{"compound": "PdPtS₆Si₂", "space_group": "Cm, No. 8", "method": "r2SCAN+rVV10", "remark": "doubtful: the cell and its end members may not have kept one structure", "energy of mixing from PdSiS3 and PtSiS3 in the C2/m structure [meV/atom]": -0.917}